[r2SCAN with independent particles and HSE06's gap] HfZrO₂Se₂ (R3): IPA optical dielectric constant = 7.41, Vd = 13.9, polarization anisotropy of the absorption onset = 0.00 eV, photovoltaic efficiency limit for an absorber thickness of 500 nm = 1.2 %, α at λ = 589 nm = 0.00 per μm
[r2SCAN+rVV10 with independent particles and HSE06's gap] Ga4SeS3 (P3m1): IPA optical dielectric constant = 6.41, polarization anisotropy of the absorption onset = 1.12 eV, photovoltaic efficiency limit for an absorber thickness of 500 nm = 7.9 %